Computed values

crystal & symmetry & system & functional & remark & result \\
\hline
B$_{3}$N$_{2}$P & I$\bar{4}$m2 & under 9 GPa & DFT-PBEsol & without LO-TO splitting & maximum zone-center phonon frequency (no LO-TO splitting) 1065 cm^-1 \\
TiV2Ga3 & Cmmm & - & DFT (LDA) & without LO-TO splitting & maximum zone-center phonon frequency (no LO-TO splitting) 321 cm^-1 \\
InNV$_{2}$ & P6$_{3}$/mmc & - & DFT (r2SCAN) & - & V/N 13.0 Å³/atom \\
SiZn$_{3}$ & P6$_{3}$/mmc & fixed Cu$_{3}$Si cell & HSE12s & - & theoretical bandgap 0.00 eV \\
NiTi$_{4}$Zn & P4/mmm & - & HSEsol & - & theoretical bandgap 0.00 eV \\
CGaHf$_{2}$ & R3m & - & HSEsol & doubtful: it includes the strain energy of another functional's geometry & relative energy E$_{rel}$ (reference: P63/mmc structure) 37.79 meV/atom \\
AuCNO & Cmcm & - & r2SCAN+D3(BJ) & - & density 6.555 g/cm3; avg. NN distance r$_{NN}$ 1.409 Å; unit-cell parameter a 3.235 Å; unit-cell edge length b 13.39 Å; lattice parameter c 5.590 Å; average of the 2 shortest interatomic distances from the Au site 2.051 Å \\
bismuth oxytelluride (Bi$_{2}$O$_{2}$Te) & I4/mmm & - & BEEF-vdW & - & D(E) averaged from about 0.4 eV below to about 0.4 eV above E$_{F}$ 0.076 states/eV per atom; highest zone-center phonon frequency of the computed cell 421.2 cm^-1 \\
LiScSSe & P3m1 & - & PET-OMat-S (machine-learned potential) & - & ΔE$_{f}$ -1.66 eV atom⁻¹ \\
Au$_{2}$CdI$_{4}$ & I$\bar{4}$2m & fixed Ag$_{2}$CdI$_{4}$ cell & LDA+SOC & - & lowest zone-centre optic mode frequency (negative when imaginary) 24.99 cm^-1 \\
Ag$_{2}$Au$_{2}$O$_{4}$PbSn & C2 & +1% biaxial strain parallel to (001) & DFT (r2SCAN) & doubtful & static dielectric constant κ 14.1 \\
Ba$_{2}$Ga$_{2}$NbO$_{10}$Ta & P$\bar{1}$ & - & DFT-PBEsol & - & hole effective mass (harmonic mean over directions) 2.802 m_0; highest zone-center phonon frequency of the computed cell 872.3 cm^-1; ΔH$_{mix}$ relative to BaGaTaO$_{5}$ (C2/c) and BaGaNbO$_{5}$ (C2/c) 0.088 meV/atom \\
LiZr$_{3}$ & Cmcm & - & DFT-PBEsol & without LO-TO splitting & maximum zone-center phonon frequency (no LO-TO splitting) 358 cm^-1 \\
InLa$_{3}$Tl & Imm2 & - & WC & - & D(E) averaged from about 0.4 eV below to about 0.4 eV above E$_{F}$ 1.101 states/eV per atom \\
GaHf$_{2}$Nb$_{2}$ & I4/mmm & - & OFR2 & - & D(E) averaged from about 0.2 eV below to about 0.2 eV above E$_{F}$ 0.885 states/eV per atom \\
CdSe$_{3}$TeZn$_{3}$ & R3m & - & revTPSS & - & ΔE$_{f}$ -0.52 eV atom⁻¹ \\